DFT results

- Zr-terminated aluminium diboride-type ZrB2 (0001) with a Zn (0001) overlayer: r2SCAN+rVV10 separation work 3.35 J m⁻², min(W_sep, 2γ_metal) 1.15 J m⁻², Young–Dupré contact angle 0 deg, interfacial distance 2.24 Å
- rhombohedral Bi2Te2Se (0001) deposited on orthorhombic CuSbS2 (100): r2SCAN+rVV10 ideal work of separation (W_sep) 0.27 J m⁻², shortest interatomic distance across the interface 3.47 Å, interfacial dipole energy -0.13 eV
- tetragonal ZrSiSe (001) deposited on cubic CdS (100): r2SCAN+rVV10 (remark: this method failed a lab check: work of separation) ideal work of separation (W_sep) 0.32 J m⁻²
- orthorhombic ScGe (010) deposited on β-BeO2H2 (011): r2SCAN+rVV10 (remark: this method failed a lab check: work of separation) ideal work of separation (W_sep) 0.74 J m⁻²
- tetragonal Ni3P (110) deposited on half-Heusler ZrCoBi (110): r2SCAN+rVV10 (remark: this method failed a lab check: work of separation) ideal work of separation (W_sep) 2.48 J m⁻²
- Pt(001) on PtCoO2(11−20) (delafossite structure): r2SCAN+rVV10 separation work 2.59 J m⁻², min(W_sep, 2γ_metal) 2.59 J m⁻², Young–Dupré contact angle 88 deg, interfacial distance 2.03 Å
- P63/mmc NiAs(10-10) on P3121 Te(10-10): r2SCAN+rVV10 (remark: this method failed a lab check: work of separation) ideal work of separation (W_sep) 0.67 J m⁻²
- tetragonal CoPt (001) deposited on CsCl-type NdCd (100): r2SCAN+rVV10 ideal work of separation (W_sep) 4.19 J m⁻², shortest interatomic distance across the interface 2.93 Å, work function of the film minus that of the substrate 2.30 eV
- cubic YMg (110) deposited on bcc Mo (110): r2SCAN+rVV10 ideal work of separation (W_sep) 3.13 J m⁻², shortest interatomic distance across the interface 2.75 Å, work function of the film minus that of the substrate -0.98 eV
- B-terminated aluminium diboride-type TaB2 (0001) with a CuZn (110) overlayer: r2SCAN+rVV10 separation work 2.58 J m⁻², min(W_sep, 2γ_metal) 2.58 J m⁻², Young–Dupré contact angle 53 deg, interfacial distance 1.92 Å
- tetragonal ThOTe (001) deposited on tetragonal HfO2 (001): r2SCAN+rVV10 ideal work of separation (W_sep) 0.26 J m⁻², shortest interatomic distance across the interface 3.21 Å, interfacial dipole energy 0.00 eV
- half-Heusler ZrCoBi (110) deposited on cubic CdS (110): r2SCAN+rVV10 ideal work of separation (W_sep) 1.71 J m⁻², shortest interatomic distance across the interface 2.24 Å, interfacial dipole energy -0.39 eV
- R-3m PdCoO2(0001) on P63/mmc V2AlC(0001): r2SCAN+rVV10 ideal work of separation (W_sep) 6.60 J m⁻², shortest interatomic distance across the interface 2.60 Å, work function of the film minus that of the substrate -0.53 eV
- InSe (0001) (P6_3/mmc) deposited on hexagonal MnTe (0001): r2SCAN+rVV10 ideal work of separation (W_sep) 0.18 J m⁻², shortest interatomic distance across the interface 4.00 Å, interfacial dipole energy 0.12 eV
- cubic CoAl (110) deposited on monoclinic As2Se3 (010): r2SCAN+rVV10 (remark: this method failed a lab check: work of separation) ideal work of separation (W_sep) 1.60 J m⁻²
- hexagonal TaB2 (10-11) deposited on hexagonal TiB2 (10-11): r2SCAN+rVV10 ideal work of separation (W_sep) 5.54 J m⁻², shortest interatomic distance across the interface 1.76 Å, work function of the film minus that of the substrate -0.15 eV
- rock salt-type NbC (110) with a Re (0001) overlayer: r2SCAN+rVV10 separation work 5.51 J m⁻², min(W_sep, 2γ_metal) 5.51 J m⁻², Young–Dupré contact angle 44 deg, interfacial distance 2.04 Å
- hexagonal CdSe (10-10) deposited on hexagonal WS2 (0001): r2SCAN+rVV10 ideal work of separation (W_sep) 0.25 J m⁻², shortest interatomic distance across the interface 3.32 Å, interfacial dipole energy 0.16 eV
- M′-fergusonite-type YTaO4 (−111) with a Zn (0001) overlayer: r2SCAN+rVV10 (remark: this method failed a lab check: a work of adhesion's change between two substrates) separation work 0.47 J m⁻², min(W_sep, 2γ_metal) 0.47 J m⁻², Young–Dupré contact angle 101 deg
- lorándite TlAsS2 (001) deposited on hexagonal GaN (0001)A: r2SCAN+rVV10 ideal work of separation (W_sep) 1.60 J m⁻², shortest interatomic distance across the interface 1.74 Å, interfacial dipole energy -0.94 eV
- tetragonal ZrO2 (101) deposited on orthorhombic Ag3PS4 (100): r2SCAN+rVV10 ideal work of separation (W_sep) 0.58 J m⁻², shortest interatomic distance across the interface 2.23 Å, interfacial dipole energy 0.21 eV
- orthorhombic perovskite-type LaScO3 (100) with an Os (0001) overlayer: r2SCAN+rVV10 (remark: this method failed a lab check: a work of adhesion's change between two substrates) separation work 1.69 J m⁻², min(W_sep, 2γ_metal) 1.69 J m⁻², Young–Dupré contact angle 122 deg
- orthorhombic Sr2PdO3 (001) deposited on β-BaCu4S3 (010): r2SCAN+rVV10 ideal work of separation (W_sep) 0.79 J m⁻², shortest interatomic distance across the interface 2.49 Å, interfacial dipole energy -0.28 eV
- C2/m Al2O3(100) on I-42d CuInTe2(001): r2SCAN+rVV10 ideal work of separation (W_sep) 0.17 J m⁻², shortest interatomic distance across the interface 3.20 Å, interfacial dipole energy -0.01 eV
- A15 Nb3Au (100) deposited on C40 NbGe2 (10-11): r2SCAN+rVV10 ideal work of separation (W_sep) 3.85 J m⁻², shortest interatomic distance across the interface 2.53 Å, work function of the film minus that of the substrate -0.68 eV
- cubic SnTe (110) deposited on rhombohedral BaTiO3 (11-20): r2SCAN+rVV10 ideal work of separation (W_sep) 0.50 J m⁻², shortest interatomic distance across the interface 2.15 Å, interfacial dipole energy 0.83 eV
- tetragonal Ba2OTe (001) deposited on rhombohedral Sb2Te2Se (0001): r2SCAN+rVV10 ideal work of separation (W_sep) 0.35 J m⁻², shortest interatomic distance across the interface 3.75 Å, interfacial dipole energy -0.45 eV
- B-type pentoxide-type Nb2O5 (111) with a Fe (110) overlayer: r2SCAN+rVV10 (remark: this method failed a lab check: a work of adhesion's change between two substrates) separation work 1.77 J m⁻², min(W_sep, 2γ_metal) 1.77 J m⁻², Young–Dupré contact angle 112 deg
- tetragonal BaSe3 (100) deposited on hexagonal InN (0001)A: r2SCAN+rVV10 ideal work of separation (W_sep) 1.35 J m⁻², shortest interatomic distance across the interface 1.74 Å, interfacial dipole energy 0.40 eV
- cation-ordered rock-salt Li3NbO4 (100) deposited on tetragonal TmOI (001): r2SCAN+rVV10 ideal work of separation (W_sep) 0.26 J m⁻², shortest interatomic distance across the interface 3.49 Å, interfacial dipole energy 0.19 eV
- orthorhombic MgGeN2 (100) deposited on monoclinic HfO2 (10-1): r2SCAN+rVV10 ideal work of separation (W_sep) 2.23 J m⁻², shortest interatomic distance across the interface 1.80 Å, interfacial dipole energy -0.18 eV
- stack of two SrB2Se6 monolayers: r2SCAN+rVV10 (remark: this method failed a lab check: work of separation) work of adhesion (Wad) 0.435 J m⁻²